When a Ni(Al) center in alpha-aluminum(III) oxide (spin magnetic moments of 1 and 2 μB in charge states 0 and -1, respectively) is calculated with r²SCAN + one-dimensional multiphonon theory with HSE06 coupling (remark: from an extrapolated curve; other routes probably dominate; such values missed their lab check badly, and real capture can be far faster), the direct nonradiative multiphonon hole capture cross section at T = 300 K, initial charge state -1 is 1.7e-18 cm².